formula, system, functional, remark, result
"Si0.5Ge0.5(100)-(2×1), with one H on each dimer atom", "surface Ge atom (bonded to H, Si and Ge, and to S of the adsorbate; 0.1 Å below the adsorbate-free surface's top heavy atom) beside reacted SF4 (split into F3S (on Ge) and F (on Si)), coverage 0.82 per nm²", HSE06 ΔSCF on r²SCAN+rVV10 geometries, "its lab check passed, but had no case like this; one random arrangement of the alloy; a 3p hole stands in for the 3d one; other products may be lower", "core-level Ge 3d5/2 binding energy (from the vacuum level of the adsorbate-free surface, calibrated to one measured line) 34.39 eV; core-level Ge 3d5/2 binding-energy shift (relative to the substrate's own line) 0.71 eV"
bare (100)-oriented germanium surface with asymmetric dimers in a primitive (2×2) pattern, "surface Ge atom (bonded to 3 Ge, and to F of the adsorbate; 0.5 Å below the adsorbate-free surface's top heavy atom; one of 2 alike) beside the adsorbed product of the step WF5* → WF4* + F* (earlier: WF6 dissociates at its bond to F), θ = 0.78 nm⁻²", r²SCAN ΔSCF on r²SCAN+rVV10 geometries, "its lab check passed, but had no case like this; a 3p hole stands in for the 3d one; the product may have lower forms; less sure, as electrons probably drifted into a level that the hole pulls down", "core-level Ge 3d5/2 binding energy (from the vacuum level of the adsorbate-free surface, calibrated to one measured line) 34.18 eV; core-level Ge 3d5/2 binding-energy shift (relative to the substrate's own line) 0.38 eV; final-state (screening) part of the Ge 3d5/2 shift (relative to the substrate's own line) 0.30 eV"